| compound | space group | method | Eg (QSGW with vertex corrections) [eV] | Eg^dir (QSGW + vertex) [eV] |
|---|---|---|---|---|
| Zn2SnSiN4 | Pc | QSGW with the vertex | 3.59 | 3.70 |
| triclinic BaMg₃Ga₂Ge₂O₁₀Cl₂ | P-1, No. 2 | QSGW with the vertex | 7.76 | 7.76 |